Computed values

According to DFT (PBEsol), Sn3Si2GeN8 (space group Cm) (at 5 GPa) has a lowest optical-branch frequency at the BZ center (negative for an imaginary mode) of 101.1 1/cm.

According to PET-OMAD-S (machine-learned potential), Ga7P2Bi4Sb (space group R3m) has a lowest optical-branch frequency at the BZ center (negative for an imaginary mode) of 19.48 1/cm.

According to MACE-MPA-0+D3(BJ) (machine-learned potential), Pb3Mg2S4Se (space group R3m) has a lowest optical-branch frequency at the BZ center (negative for an imaginary mode) of 37.14 1/cm.

At the SevenNet-0 (machine-learned potential) level, PbVS3 (space group Cmc2_1) shows a lowest optical-branch frequency at the BZ center (negative for an imaginary mode) of -41.98 1/cm.

According to HSE06 hybrid DFT, PdAuIn4 (space group P4/mmm) has a lowest optical-branch frequency at the BZ center (negative for an imaginary mode) of 68.26 1/cm.

According to PET-OMat-S (machine-learned potential), CaCd5Se6 (space group C2/m) has a lowest optical-branch frequency at the BZ center (negative for an imaginary mode) of 34.98 1/cm.

According to r2SCAN meta-GGA, CsCuGeF6 (space group P312) has a lowest optical-branch frequency at the BZ center (negative for an imaginary mode) of -50.81 1/cm.

At the PET-OMat-S (machine-learned potential) level, CsKGe2Bi2 (space group P3m1) shows a lowest optical-branch frequency at the BZ center (negative for an imaginary mode) of 26.57 1/cm.